Q: What does ωB97M-V/C-PCM//B3LYP-D4 give for the wet chemical oxidation of the Si-Si bond of Si(SiH3)2(OH)-SiH3 (Si cluster model) with aqueous HOCl (+3 explicit H2O, 1 M etchant, 1-step oxidation) (remark: this method missed its lab check)?
A: The Gibbs free energy of association of the separated reactants into the reactant complex at 25 °C is 25.6 kJ/mol, the Gibbs energy of the transition state relative to the separated reactants (2 Si-O bonds form, Si-Si breaks, O-Cl breaks and 2 H transfers, 25 °C) is 82.8 kJ/mol and the ΔG(separated reactants → product complex) at 25 °C is -433.3 kJ/mol.

Task: estimate the ωB97M-V/SMD//B3LYP-D4 result for the aqueous cleavage of the In-As bond of In(OH)2(H2O)-AsH2 (a cluster model of InAs) by acetic acid (3 further explicit waters, etchant at 1 mol/L, a path on which the metal first binds the new group) (remark: this method missed its lab check; includes the metal's uptake of water; the metal may hold too few waters).
Answer: Gibbs free energy of association of the separated reactants into the reactant complex at 25 °C -16.9 kJ/mol, G_rel of the 1st TS (forming In–O bond, 25 °C, zero at separated reactants) -3.6 kJ/mol, Gibbs free energy at 25 °C of intermediate Int1 (after the metal binds a new ligand other than water, before bond cleavage) referenced to the infinitely separated reactants -33.7 kJ/mol, Gibbs free energy ΔG at 25 °C of the second transition state, in which the In–O bond forms and hydrogen is transferred, referenced to infinitely separated reactants 62.2 kJ/mol, ΔG(separated reactants → Int2) at 25 °C, with the bond still intact and a new ligand other than water on the metal 2.2 kJ/mol and Gibbs free energy of TS3 (In-O bond cleavage) relative to the separated reactants at 25 °C 36.3 kJ/mol

Q: What does LC-ωPBE-D3(BJ)/SMD//B3LYP-D4 give for acid hydrolysis of the P–O bond in PO(OH)2-OSi(OH)3 (a cluster model of phosphosilicate glass) by H3O⁺ in aqueous solution (3 added explicit waters, c(etchant) = 1 mol/L, along the associative path) (remark: this method missed its lab check; probably too high, as the hydronium must stay beside the bond)?
A: The Gibbs free energy of association of the separated reactants into the reactant complex at 25 °C is 13.8 kJ/mol, the free energy of the adduct intermediate relative to the isolated reactants at 25 °C is 110.0 kJ/mol, the G(TS2) − ΣG(isolated reactants) for P–O bond breaking with 2 H transfers at 25 °C is 124.4 kJ/mol and the ΔG(separated reactants → product complex) at 25 °C is 21.3 kJ/mol.

Task: estimate the PBE0-D3(BJ)/SMD//B3LYP-D4 result for the aqueous cleavage of the Ge-Sn bond of GeH3-SnH3 (a cluster model of GeSn) by water (3 further explicit waters, in pure water, direct path with no adduct) (remark: this method missed its lab check).
Answer: Gibbs free energy of association of the separated reactants into the reactant complex at 25 °C 17.1 kJ/mol, intermediate free energy referenced to the free reactants (bond broken, entering group bonded to the centre, 25 °C) 124.8 kJ/mol, relative Gibbs energy of TS2 (hydrogen transfer, 25 °C, separated reactants as zero) 134.3 kJ/mol and ΔG(separated reactants → product complex) at 25 °C 56.9 kJ/mol

Task: estimate the r2SCAN-D4/SMD//B3LYP-D4 result for the aqueous cleavage of the Zn-O bond of Zn(OH)(H2O)2-OIn(OH)2(H2O) (a cluster model of an oxide of In, Ga, Zn or Sn, such as IGZO or ITO) by H2O2 (keeping its O-O bond) (with 3 extra explicit water molecules and 1 M etchant, route where the new group first attaches to the metal) (remark: this method missed its lab check; includes the metal's uptake of water; the metal may hold too few waters; forms with a further bridge, which can be much lower, were left out).
Answer: Gibbs free energy of association of the separated reactants into the reactant complex at 25 °C -22.6 kJ/mol, ΔG(separated reactants → TS1) for Zn-O formation with 2 H transfers at 25 °C -7.2 kJ/mol, relative free energy of the pre-cleavage intermediate carrying a new non-aqua ligand on the metal (25 °C, sum of isolated reactants set to zero) -20.3 kJ/mol, ΔG of TS2 vs. separated reactants (Zn–O cleavage, 25 °C) 7.4 kJ/mol and ΔG(separated reactants → product complex) at 25 °C -5.6 kJ/mol

Task: estimate the ωB97M-V/C-PCM//B3LYP-D4 result for HF-mediated Hf–O bond scission in the HfO2 model cluster Hf(OH)3-OHf(OH)3 in water (with 3 extra explicit water molecules and 1 M etchant, route where the new group first attaches to the metal) (remark: this method missed its lab check; includes the metal's uptake of water; the metal may hold too few waters; forms with a further bridge, which can be much lower, were left out).
Answer: Gibbs free energy of association of the separated reactants into the reactant complex at 25 °C -124.1 kJ/mol, G_rel of the 1st TS (forming Hf–F bond, 25 °C, zero at separated reactants) -94.9 kJ/mol, relative free energy of the pre-cleavage intermediate carrying a new non-aqua ligand on the metal (25 °C, sum of isolated reactants set to zero) -206.6 kJ/mol, ΔG(TS2, Hf–O cleavage + H transfer) vs. separated reactants at 25 °C -137.2 kJ/mol and ΔG(separated reactants → product complex) at 25 °C -151.1 kJ/mol

Task: estimate the ωB97M-V/C-PCM//B3LYP-D4 result for SiO2 etching in water (cluster SiF3-OSi(OH)3, Si-O bond broken by 2 HF) (1 M pre-complexed etchant, +3 explicit H2O, associative route) (remark: this method missed its lab check).
Answer: Gibbs free energy of association of the separated reactants into the reactant complex at 25 °C 23.4 kJ/mol, ΔG at 25 °C from the separated reactants to the first transition state (Si–F bond formation with hydrogen transfer) 52.7 kJ/mol, ΔG of the first intermediate (adduct) vs. separated reactants at 25 °C 11.8 kJ/mol, Gibbs free energy ΔG at 25 °C of the second transition state, in which the Si–F bond forms and hydrogen is transferred, referenced to infinitely separated reactants 43.6 kJ/mol, Gibbs free energy change from the separated reactants to the second intermediate, an adduct, at 25 °C 26.3 kJ/mol and Gibbs energy ΔG of transition state 3 (hydrogen transfer step) with respect to infinitely separated reactants at 25 °C 27.7 kJ/mol

Q: What does PBE0-D3(BJ)/SMD//B3LYP-D4 give for the aqueous cleavage of the Si-H bond of Si(OSiH3)2(SiH3)-H (a cluster model of silicon's native oxide) by OH⁻ (3 further explicit waters, etchant at 1 mol/L, associative path) (remark: this method missed its lab check)?
A: The Gibbs free energy of association of the separated reactants into the reactant complex at 25 °C is 38.0 kJ/mol, the ΔG at 25 °C from the separated reactants to the first transition state (Si–O bond formation with hydrogen transfer) is 41.6 kJ/mol, the free energy of the adduct intermediate relative to the isolated reactants at 25 °C is 1.2 kJ/mol, the free-energy change at 25 °C on going from the separated reactants to the second transition state (in which Si–H breaks and 2 H transfers occur) is 30.2 kJ/mol and the ΔG(separated reactants → product complex) at 25 °C is -100.9 kJ/mol.

Q: What does ωB97M-V/C-PCM//B3LYP-D4 give for the oxidation of the Si–H bond in the SiGe cluster model SiH(GeH3)2–H by HO2⁻ in water (stepwise oxidative pathway, 1 M etchant, 3 added explicit waters) (remark: this method missed its lab check)?
A: The Gibbs free energy of association of the separated reactants into the reactant complex at 25 °C is 30.8 kJ/mol, the G_rel of the 1st TS (forming Si–O bond, 25 °C, zero at separated reactants) is 24.1 kJ/mol, the free energy of the adduct intermediate relative to the isolated reactants at 25 °C is 5.9 kJ/mol, the free energy of the second transition state (H–O bond forming, Si–H and O–O bonds breaking, hydrogen transfer) with respect to the isolated reactants at 25 °C is 78.8 kJ/mol and the ΔG(separated reactants → product complex) at 25 °C is -414.5 kJ/mol.

Task: estimate the LC-ωPBE-D3(BJ)/SMD//B3LYP-D4 result for Si–N bond cleavage in Si(NH2)3-NHSiH3 (a silicon nitride cluster model) by HF2⁻ with NH4⁺ in aqueous solution (1 M pre-complexed etchant, +3 explicit H2O, associative route) (remark: this method missed its lab check).
Answer: Gibbs free energy of association of the separated reactants into the reactant complex at 25 °C 5.6 kJ/mol, G_rel of the 1st TS (forming Si–F bond, 25 °C, zero at separated reactants) 16.5 kJ/mol, ΔG of the first intermediate (adduct) vs. separated reactants at 25 °C -36.8 kJ/mol, Gibbs free energy change from the separated reactants to the second intermediate, an adduct, at 25 °C -11.6 kJ/mol, Gibbs energy ΔG of transition state 3 (hydrogen transfer step) with respect to infinitely separated reactants at 25 °C 4.1 kJ/mol and Gibbs energy ΔG at 25 °C of the third intermediate (an adduct) referenced to infinitely separated reactants 3.9 kJ/mol

Q: What does LC-ωPBE-D3(BJ)/SMD//B3LYP-D4 give for the ZrF3-NHZr(OH)3 + HF2⁻ reaction in water (Zr–N cleavage, cluster model of an oxidized Zr nitride surface) (with 3 extra explicit water molecules and 1 M etchant, route where the new group first attaches to the metal) (remark: this method missed its lab check; includes the metal's uptake of water; the metal may hold too few waters; forms with a further bridge, which can be much lower, were left out)?
A: The Gibbs free energy of association of the separated reactants into the reactant complex at 25 °C is -142.6 kJ/mol, the G_rel of the 1st TS (forming Zr–F bond, 25 °C, zero at separated reactants) is -126.7 kJ/mol, the Gibbs free energy at 25 °C of intermediate Int1 (after the metal binds a new ligand other than water, before bond cleavage) referenced to the infinitely separated reactants is -204.6 kJ/mol, the G_rel(TS2) at 25 °C (Zr–F bond making, isolated reactants = 0) is -160.1 kJ/mol, the ΔG(separated reactants → Int2) at 25 °C, with the bond still intact and a new ligand other than water on the metal is -239.7 kJ/mol and the Gibbs free energy of TS3 (Zr-N bond cleavage) relative to the separated reactants at 25 °C is -155.5 kJ/mol.

Q: What does ωB97M-V/SMD//B3LYP-D4 give for the aqueous cleavage of the Si-O bond of Si(OH)3-OSn(OH)3 (a cluster model of a silicate of Sn) by water (3 further explicit waters, in pure water, associative path) (remark: this method missed its lab check; includes the metal's uptake of water; the metal may hold too few waters; forms with a further bridge, which can be much lower, were left out)?
A: The Gibbs free energy of association of the separated reactants into the reactant complex at 25 °C is -40.8 kJ/mol, the ΔG at 25 °C from the separated reactants to the first transition state (Si–O bond formation with hydrogen transfer) is 24.1 kJ/mol, the free energy of the adduct intermediate relative to the isolated reactants at 25 °C is -0.7 kJ/mol, the ΔG of TS2 vs. separated reactants (Si–O cleavage, 25 °C) is 8.9 kJ/mol and the ΔG(separated reactants → product complex) at 25 °C is -28.4 kJ/mol.

Task: estimate the ωB97M-V/SMD//B3LYP-D4 result for HF-mediated Sn–O bond scission in the SnO2 model cluster Sn(OH)3-OSn(OH)3 in water (1 further explicit water, etchant at 1 mol/L, a path on which the metal first binds the new group) (remark: this method missed its lab check; includes the metal's uptake of water; the metal may hold too few waters; forms with a further bridge, which can be much lower, were left out).
Answer: Gibbs free energy of association of the separated reactants into the reactant complex at 25 °C -6.0 kJ/mol, ΔG at 25 °C from the separated reactants to the first transition state (Sn–F bond formation with hydrogen transfer) -1.8 kJ/mol, relative free energy of the pre-cleavage intermediate carrying a new non-aqua ligand on the metal (25 °C, sum of isolated reactants set to zero) -61.6 kJ/mol, ΔG of TS2 vs. separated reactants (Sn–O cleavage, 25 °C) -7.4 kJ/mol and ΔG(separated reactants → product complex) at 25 °C -8.0 kJ/mol

Task: estimate the PBE0-D3(BJ)/SMD//B3LYP-D4 result for the rupture of the silicon–silicon bond in a Si(SiH3)2(OH)-SiH3 cluster representing silicon by HF together with H3O⁺ in aqueous medium (1 M pre-complexed etchant, +3 explicit H2O, associative route) (remark: this method missed its lab check).
Answer: Gibbs free energy of association of the separated reactants into the reactant complex at 25 °C 21.4 kJ/mol, ΔG(separated reactants → TS1) for Si-F formation with 3 H transfers at 25 °C 84.2 kJ/mol, free energy of the adduct intermediate relative to the isolated reactants at 25 °C 84.8 kJ/mol and Gibbs free energy of TS2 (Si–Si cleavage with 2 H transfers) relative to the separated reactants at 25 °C 126.0 kJ/mol

Task: estimate the PBE0-D3(BJ)/SMD//B3LYP-D4 result for neutral Si–N hydrolysis of Si(OH)3-NHSiH3 (Si3N4 cluster model) in water (associative route in pure H₂O, 3 explicit waters in addition to the reactants) (remark: this method missed its lab check).
Answer: Gibbs free energy of association of the separated reactants into the reactant complex at 25 °C 7.0 kJ/mol, ΔG(separated reactants → TS1) for Si-O formation with 2 H transfers at 25 °C 83.7 kJ/mol, free energy of the adduct intermediate relative to the isolated reactants at 25 °C 27.6 kJ/mol and ΔG(separated reactants → product complex) at 25 °C -23.9 kJ/mol

Q: What does ωB97M-V/SMD//B3LYP-D4 give for Si–O bond cleavage by H2O in the aluminum silicate cluster Si(OH)3-OAl(OH)2(H2O) in aqueous solution (associative route in pure H₂O, 3 explicit waters in addition to the reactants) (remark: this method missed its lab check; includes the metal's uptake of water; the metal may hold too few waters; forms with a further bridge, which can be much lower, were left out)?
A: The Gibbs free energy of association of the separated reactants into the reactant complex at 25 °C is -17.5 kJ/mol, the ΔG at 25 °C from the separated reactants to the first transition state (Si–O bond formation with hydrogen transfer) is 53.3 kJ/mol, the ΔG of the first intermediate (adduct) vs. separated reactants at 25 °C is 50.8 kJ/mol, the TS2 free energy vs. free reactants (2 H transfers, 25 °C) is 65.8 kJ/mol, the Gibbs free energy change from the separated reactants to the second intermediate, an adduct, at 25 °C is 43.8 kJ/mol and the Gibbs free energy of TS3 (Si-O bond cleavage) relative to the separated reactants at 25 °C is 46.8 kJ/mol.

Task: estimate the PBE0-D3(BJ)/SMD//B3LYP-D4 result for the Ga–O bond-breaking reaction of the Ga2O3 model cluster Ga(OH)2(H2O)-OGa(OH)2(H2O) with HO2⁻ (O–O bond retained) in water (with 3 extra explicit water molecules and 1 M etchant, route where the new group first attaches to the metal) (remark: this method missed its lab check; includes the metal's uptake of water; the metal may hold too few waters; forms with a further bridge, which can be much lower, were left out).
Answer: Gibbs free energy of association of the separated reactants into the reactant complex at 25 °C -54.6 kJ/mol, G_rel of the 1st TS (forming Ga–O bond, 25 °C, zero at separated reactants) -6.9 kJ/mol, Gibbs free energy at 25 °C of intermediate Int1 (after the metal binds a new ligand other than water, before bond cleavage) referenced to the infinitely separated reactants -25.0 kJ/mol, relative Gibbs energy of TS2 (hydrogen transfer, 25 °C, separated reactants as zero) -26.5 kJ/mol, ΔG(separated reactants → Int2) at 25 °C, with the bond still intact and a new ligand other than water on the metal -28.1 kJ/mol and G_rel of the 3rd TS (2 H transfers, T = 25 °C, separated reactants as reference) -27.3 kJ/mol

Q: What does PBE0-D3(BJ)/SMD//B3LYP-D4 give for the aqueous cleavage of the Ge-H bond of GeH(GeH3)(OH)-H (a cluster model of germanium) by HF (3 further explicit waters, etchant at 1 mol/L, direct path with no adduct) (remark: this method missed its lab check)?
A: The Gibbs free energy of association of the separated reactants into the reactant complex at 25 °C is 14.4 kJ/mol, the ΔG(separated reactants → TS) at 25 °C for Ge–H rupture accompanied by Ge–F formation and 4 H transfers is 116.6 kJ/mol and the ΔG(separated reactants → product complex) at 25 °C is -4.3 kJ/mol.

Task: estimate the PBE0-D3(BJ)/SMD//B3LYP-D4 result for the GeH2(SiH3)-SiH3 + ClO⁻ reaction in aqueous solution (Ge–Si bond oxidation, SiGe cluster model) (+3 explicit H2O, 1 M etchant, 1-step oxidation) (remark: this method missed its lab check).
Answer: Gibbs free energy of association of the separated reactants into the reactant complex at 25 °C 32.9 kJ/mol, Gibbs energy of the transition state relative to the separated reactants (Ge-O forms, Si-O forms, Ge-Si breaks and O-Cl breaks, 25 °C) 50.1 kJ/mol and ΔG(separated reactants → product complex) at 25 °C -355.0 kJ/mol

Task: estimate the ωB97M-V/C-PCM//B3LYP-D4 result for the aqueous oxidation of the In-Sb bond of InCl2(H2O)-SbH2 (a cluster model of InSb) by Br2 (3 further explicit waters, etchant at 1 mol/L, one-step oxidation) (remark: this method missed its lab check; includes the metal's uptake of water; the metal may hold too few waters).
Answer: Gibbs free energy of association of the separated reactants into the reactant complex at 25 °C 55.2 kJ/mol and ΔG(separated reactants → product complex) at 25 °C -231.4 kJ/mol

Task: estimate the ωB97M-V/SMD//B3LYP-D4 result for H3O⁺-assisted hydrolytic cleavage of the Ge–O linkage of GeF3-OSiH3 (a molecular model of SiGe oxide) in water (3 further explicit waters, etchant at 1 mol/L) (remark: this method missed its lab check).
Answer: Gibbs free energy of association of the separated reactants into the reactant complex at 25 °C 42.6 kJ/mol and ΔG(separated reactants → product complex) at 25 °C -4.6 kJ/mol

Task: estimate the r2SCAN-D4/SMD//B3LYP-D4 result for B-O bond cleavage in B(OH)2-OSi(OH)3 (a borosilicate glass cluster model) by F⁻ in aqueous solution (3 added explicit waters, c(etchant) = 1 mol/L, along the associative path) (remark: this method missed its lab check).
Answer: Gibbs free energy of association of the separated reactants into the reactant complex at 25 °C -2.2 kJ/mol, G_rel of the 1st TS (forming B–F bond, 25 °C, zero at separated reactants) 21.9 kJ/mol, free energy of the adduct intermediate relative to the isolated reactants at 25 °C -4.6 kJ/mol, ΔG of TS2 vs. separated reactants (B–O cleavage, 25 °C) 53.9 kJ/mol and ΔG(separated reactants → product complex) at 25 °C 2.6 kJ/mol

Task: estimate the ωB97M-V/C-PCM//B3LYP-D4 result for HCl-mediated Ga–N bond scission in the GaN model cluster GaCl2(H2O)-NH2 in water (explicit solvation by 3 extra waters, 1 molar etchant in preassociated form, bond from metal to entering group formed first) (remark: this method missed its lab check; includes the metal's uptake of water; the metal may hold too few waters).
Answer: Gibbs free energy of association of the separated reactants into the reactant complex at 25 °C -9.6 kJ/mol, G_rel of the 1st TS (forming Ga–Cl bond, 25 °C, zero at separated reactants) 6.0 kJ/mol, relative free energy of the pre-cleavage intermediate carrying a new non-aqua ligand on the metal (25 °C, sum of isolated reactants set to zero) -20.8 kJ/mol, ΔG(TS2, Ga–N cleavage + H transfer) vs. separated reactants at 25 °C 29.5 kJ/mol and ΔG(separated reactants → product complex) at 25 °C -40.6 kJ/mol

Q: What does LC-ωPBE-D3(BJ)/SMD//B3LYP-D4 give for the aqueous cleavage of the Si-Si bond of Si(BH3⁻)(SiH3)(OH)-SiH3 (a cluster model of silicon with boron) by HF (3 extra explicit H2O, [etchant] = 1 M, direct route, no adduct) (remark: this method missed its lab check)?
A: The Gibbs free energy of association of the separated reactants into the reactant complex at 25 °C is 16.5 kJ/mol, the Gibbs energy of the first transition state relative to the separated reactants (Si-F forms, Si-Si breaks and 2 H transfers, 25 °C) is 117.0 kJ/mol, the intermediate free energy referenced to the free reactants (bond broken, entering group bonded to the centre, 25 °C) is 82.2 kJ/mol and the ΔG(separated reactants → product complex) at 25 °C is -81.9 kJ/mol.

Q: What does PBE0-D3(BJ)/SMD//B3LYP-D4 give for the aqueous cleavage of the In-As bond of In(OH)2(H2O)-AsH2 (a cluster model of InAs) by water (helped by NH3) (3 further explicit waters, etchant at 1 mol/L, a path on which the metal first binds the new group) (remark: this method missed its lab check; includes the metal's uptake of water; the metal may hold too few waters)?
A: The Gibbs free energy of association of the separated reactants into the reactant complex at 25 °C is -17.2 kJ/mol, the G_rel of the 1st TS (forming In–N bond, 25 °C, zero at separated reactants) is 4.8 kJ/mol, the Gibbs free energy at 25 °C of intermediate Int1 (after the metal binds a new ligand other than water, before bond cleavage) referenced to the infinitely separated reactants is -30.7 kJ/mol, the TS2 free energy vs. free reactants (3 H transfers, 25 °C) is 75.9 kJ/mol, the ΔG(separated reactants → Int2) at 25 °C, with the bond still intact and a new ligand other than water on the metal is 34.1 kJ/mol and the Gibbs free energy of TS3 (In-N bond cleavage) relative to the separated reactants at 25 °C is 68.9 kJ/mol.

Q: What does LC-ωPBE-D3(BJ)/SMD//B3LYP-D4 give for aqueous-phase scission of the silicon–oxygen bond in Si(OSiH3)(OH)F-OSiH3 (a molecular model for SiO2) by the OH⁻ ion (3 added explicit waters, c(etchant) = 1 mol/L, along the associative path) (remark: this method missed its lab check)?
A: The Gibbs free energy of association of the separated reactants into the reactant complex at 25 °C is -24.4 kJ/mol, the G_rel of the 1st TS (forming Si–O bond, 25 °C, zero at separated reactants) is 39.9 kJ/mol, the free energy of the adduct intermediate relative to the isolated reactants at 25 °C is -21.1 kJ/mol, the ΔG of TS2 vs. separated reactants (Si–O cleavage, 25 °C) is 17.1 kJ/mol and the ΔG(separated reactants → product complex) at 25 °C is -20.0 kJ/mol.

Task: estimate the LC-ωPBE-D3(BJ)/SMD//B3LYP-D4 result for the aqueous cleavage of the Si-Si bond of SiH3-SiH3 (a cluster model of silicon) by HF with H3O⁺ (3 extra explicit H2O, [preassociated etchant] = 1 M, direct route, no adduct) (remark: this method missed its lab check).
Answer: Gibbs free energy of association of the separated reactants into the reactant complex at 25 °C 29.0 kJ/mol, activation free energy with respect to the isolated reactants at 25 °C (Si–Si scission with Si–F formation and 3 H transfers) 147.2 kJ/mol and ΔG(separated reactants → product complex) at 25 °C -41.7 kJ/mol

Q: What does r2SCAN-D4/SMD//B3LYP-D4 give for the reaction in water in which H2SO5 oxidizes the Si–C bond of Si(OSiH3)3-CH3 (a molecular model of an organosilicate low-k material) (3 extra waters included explicitly, relative to the preassociated etchant at 1 M, multistep oxidation path) (remark: this method missed its lab check)?
A: The Gibbs free energy of association of the separated reactants into the reactant complex at 25 °C is 28.6 kJ/mol, the ΔG(separated reactants → TS1) for Si-O formation with 2 H transfers at 25 °C is 111.6 kJ/mol, the free energy of the adduct intermediate relative to the isolated reactants at 25 °C is 105.4 kJ/mol, the Gibbs energy of the second transition state relative to the separated reactants (C-O forms, Si-C breaks, O-O breaks and H transfer, 25 °C) is 120.6 kJ/mol and the ΔG(separated reactants → product complex) at 25 °C is -305.7 kJ/mol.

Task: estimate the ωB97M-V/SMD//B3LYP-D4 result for the aqueous cleavage of the Si-C bond of Si(OH)F2-CH3 (a cluster model of a low-k organosilicate) by HF (3 further explicit waters, etchant at 1 mol/L, associative path) (remark: this method missed its lab check).
Answer: Gibbs free energy of association of the separated reactants into the reactant complex at 25 °C 25.0 kJ/mol, ΔG(separated reactants → TS1) for Si-F formation with 2 H transfers at 25 °C 55.3 kJ/mol, free energy of the adduct intermediate relative to the isolated reactants at 25 °C 25.5 kJ/mol, ΔG‡ of TS2 for Si–C cleavage with 2 H transfers at 25 °C, measured from the separated reactants 147.1 kJ/mol and ΔG(separated reactants → product complex) at 25 °C -59.7 kJ/mol

Task: estimate the r2SCAN-D4/SMD//B3LYP-D4 result for aqueous-phase scission of the silicon–oxygen bond in Si(OSiH3)2(OH)-OH (a molecular model for SiO2) by the HF2⁻ ion (3 added explicit waters, c(etchant) = 1 mol/L, along the associative path) (remark: this method missed its lab check).
Answer: Gibbs free energy of association of the separated reactants into the reactant complex at 25 °C 1.3 kJ/mol, G_rel of the 1st TS (forming Si–F bond, 25 °C, zero at separated reactants) 44.8 kJ/mol, ΔG of the first intermediate (adduct) vs. separated reactants at 25 °C 23.0 kJ/mol, TS2 free energy vs. free reactants (2 H transfers, 25 °C) 27.9 kJ/mol, Gibbs free energy change from the separated reactants to the second intermediate, an adduct, at 25 °C 24.7 kJ/mol and ΔG(separated reactants → product complex) at 25 °C 4.8 kJ/mol

Q: What does LC-ωPBE-D3(BJ)/SMD//B3LYP-D4 give for the aqueous cleavage of the Si-H bond of Si(OSiH3)(SiH3)(OH)-H (a cluster model of silicon with oxygen) by OH⁻ (3 further explicit waters, etchant at 1 mol/L, associative path) (remark: this method missed its lab check)?
A: The Gibbs free energy of association of the separated reactants into the reactant complex at 25 °C is -11.2 kJ/mol, the ΔG(separated reactants → TS1) for Si-O formation with 2 H transfers at 25 °C is 31.9 kJ/mol, the ΔG of the first intermediate (adduct) vs. separated reactants at 25 °C is 3.9 kJ/mol, the ΔG of TS2 vs. separated reactants (Si–H cleavage, 25 °C) is 36.2 kJ/mol, the relative Gibbs energy ΔG of INT2 (bond cleaved, incoming group bound to the central atom, 25 °C, separated reactants as zero) is 17.2 kJ/mol and the ΔG(separated reactants → product complex) at 25 °C is -95.8 kJ/mol.

Task: estimate the LC-ωPBE-D3(BJ)/SMD//B3LYP-D4 result for aqueous-phase scission of the silicon–tin bond in SiH3-SnH3 (a molecular model for SiGeSn) by the F⁻ ion (3 added explicit waters, c(etchant) = 1 mol/L, along the associative path) (remark: this method missed its lab check).
Answer: Gibbs free energy of association of the separated reactants into the reactant complex at 25 °C 32.3 kJ/mol, G_rel of the 1st TS (forming Si–F bond, 25 °C, zero at separated reactants) 66.2 kJ/mol, ΔG of the first intermediate (adduct) vs. separated reactants at 25 °C 51.7 kJ/mol, relative Gibbs energy ΔG of INT2 (bond cleaved, incoming group bound to the central atom, 25 °C, separated reactants as zero) 57.0 kJ/mol, Gibbs free energy of intermediate 3 (bond cleaved, new group on the central atom) relative to the separated reactants at 25 °C 52.0 kJ/mol and ΔG(isolated reactants → H-transfer TS4) at 25 °C 76.6 kJ/mol